The band of the skeletal bend at N bonded to two C and Hf (mixed with the skeletal bend at Hf bonded to two N and two O; one mode per cell) at the reacting site before the step (O)2Hf(NEtMe)2* + H2O → (O)2Hf(NEtMe)(OH)* + HNEtMe (earlier: Hf(NEtMe)4 binds at O-H and loses NEtMe as HNEtMe, then the grafted group loses NEtMe as HNEtMe to another O-H) on a-SiO2 surface at a coverage of 4.1 OH/nm² (computational cell 1.5 nm² in area) was studied in rev-vdW-DF2 (remark: such values missed their lab check in r2SCAN+rVV10; one small patch, and a learned potential made the glass), where its harmonic frequency ω equals 410 cm-1.